Q: What does r2SCAN give for UTaN2 (Pnma, No. 62)?
A: The U 6d contribution to N(EF) in states per eV per U atom is 0.13, the U 5f contribution to N(EF) in states per eV per U atom is 1.10, the Ta 5d contribution to N(EF) in states per eV per Ta atom is 0.33 and the N 2p contribution to N(EF) in states per eV per N atom is 0.054.

Q: What does r2SCAN give for Sr2YBiO6 (R-3, No. 148)?
A: The bismuth electric field gradient (Vzz) is 0.29 ×10²¹ V/m², the ηQ(Bi) is 0.00, the absolute value of eQV_zz/h at the bismuth nucleus is 2.91 MHz, the Bi NQR frequency ν_NQR (highest line) is 0.486 MHz, the oxygen electric field gradient (Vzz) is 8.03 ×10²¹ V/m² and the ηQ(O) is 0.26.